4H-SiC, strontium replacing carbon, site 2a, first coordination shell 4 × Si, average site–Si distance 1.89 Å / r2SCAN with HSE06 band edges (remark: a charge may not be stable) / highest stable charge: 5 e
orthorhombic Hf0.5Zr0.5O2(100) on amorphous SiO2, interstitial H (charge +1; 2.2 Å into the orthorhombic Hf0.5Zr0.5O2 from the interface; nearest its centre are H at 0.0 Å, O at 1.0 Å and O at 1.8 Å) in a stack / PBEsol on HSE06 geometries (remark: atoms' shifts narrowly missed their lab check; one small model of the interface; the alloy is an ordered stand-in) / initial-state O 1s binding-energy shift caused by the defect (one atom 1.0 Å from the defect's centre): 1.07 eV / initial-state O 1s binding-energy shift caused by the defect (one atom 1.8 Å from the defect's centre): 0.54 eV / initial-state O 1s binding-energy shift caused by the defect (one atom 2.3 Å from the defect's centre): 0.22 eV / initial-state Hf 4f binding-energy shift caused by the defect (one atom 2.5 Å from the defect's centre, the lower in value of 2 sorts there): 0.05 eV / initial-state Hf 4f binding-energy shift caused by the defect (one atom 2.5 Å from the defect's centre, the higher in value of 2 sorts there): 0.18 eV / initial-state O 1s binding-energy shift caused by the defect (one atom 2.6 Å from the defect's centre, the 3rd highest in value of 3 sorts there): 0.09 eV
low-density a-InGaZnO$_{4}$ model with ρ = 5.24 g·cm⁻³, O atom (bonded to 2 In and 2 Zn at 2.03 to 2.30 Å), pristine, quenched model 2 / HSE06 on r2SCAN geometries (remark: such values missed their lab check; a learned potential made the glass; the sign means little, as η is near 1) / quadrupole coupling C_Q of ¹⁷O: -2.18 MHz
Hf$_{0.5}$Zr$_{0.5}$O$_{2}$ in the polar orthorhombic (Pca2₁) phase with anion-site N (3.12%) and compensating vacancies on 1.56% of the O sites, σ = 0, Hf$_{16}$Zr$_{16}$O$_{61}$N$_{2}$ SQS (one configuration), monodomain, direction 1 = longest axis, direction 3 = +P defined from the fluorite structure / r2SCAN+rVV10 (remark: not checked against measurements) / elastic constant C44: 87 GPa / elastic constant C55: 89 GPa / elastic constant C66: 123 GPa
OH-terminated α-cristobalite SiO$_{2}$(101) bearing 4.9 single Si–OH groups per square nanometer, Cl atom (in Cl3H2HfO3Ti; bonded to Ti; accepting an H bond from O; one of 3 alike) of the adsorbed product of the step Hf-O-H* + TiCl4 → Hf-O-TiCl3* + HCl (earlier: HfCl4 binds at O-H and loses Cl as HCl, then H2O replaces the grafted group's Cl with OH, releasing HCl (three times)), adsorption density 0.61 nm⁻² / HSE06 ΔSCF on r2SCAN+rVV10 geometries (remark: its lab check passed, but had no case like this; the product may have lower forms) / core-level Cl 2p3/2 binding energy (from the vacuum level of the adsorbate-free surface, calibrated to one measured line): 204.52 eV
a-InGaZnO (In:Ga:Zn = 1:3:2), Ga atom (bonded to 4 O; 3.78 Å from the defect) at an O vacancy (charge +2; the missing O was bonded to 1 In and 2 Ga; nearest metals Ga at 2.2 Å, In at 2.6 Å, Ga at 3.0 Å, Zn at 3.4 Å and In at 3.5 Å) / HSE06 on r2SCAN geometries (remark: such values missed their lab check; a learned potential made the glass; includes a lasting rearrangement of the glass) / quadrupole coupling C_Q of ⁷¹Ga: -7.7 MHz
CO adsorbed on Ir(111) / r2SCAN+rVV10//rev-vdW-DF2 (remark: the same calculation in rev-vdW-DF2 missed its lab check) / adsorption energy (negative if bound): -2.43 eV / formation energy (against CH4(g), H2O(g) and H2(g)): 0.64 eV
m-ZrO$_{2}$, tin replacing zirconium, net charge 0 e / r²SCAN / Bader charge of O (one atom 2.0 Å from the defect's centre): -1.29 e / Bader charge of O (mean over 4 atoms 2.1 Å from the defect's centre): -1.32 e / Bader charge of O (one atom 2.2 Å from the defect's centre): -1.35 e / Bader charge of O (one atom 2.4 Å from the defect's centre): -1.34 e / Bader charge of Zr (one atom 3.3 Å from the defect's centre): 2.66 e / Bader charge of Zr (mean over 2 atoms 3.4 Å from the defect's centre): 2.66 e